compound & system & theory & remark & imaginary wavenumber ν̃‡ with the spectator glass atoms fixed [cm⁻¹] & Mg–O distance for the scissile bond (attacked to departing atom) [Å] & distance of the molecule's nitrogen atom from the attacked magnesium atom [Å] & separation of the migrating hydrogen from the molecule-derived nitrogen [Å] & distance between the leaving O and the transferred H [Å] \\
\hline
amorphous MgSiO3 & reaction Mg-O + NH3 → Mg-NH2 + H-O of one molecule with one Mg-O bond, at one 1.88 Å bond picked for a low product, with the attacked Mg bonded to 4 O, and the leaving O to 1 Si and 2 Mg at angles of 118° and 119° to the bond, at the transition state & r2SCAN+rVV10 & a learned potential made the glass; other bonds change too; the attacked bond doesn't fully break & 547 & 2.27 & 2.23 & 1.38 & 1.17 \\